Computed values

monoclinic Bi₄Sc₂In₆Ga₄O₂₁ [Cm, monoclinic]
functional: DFT (r2SCAN)
shear modulus: 45 GPa
Young's modulus: 122 GPa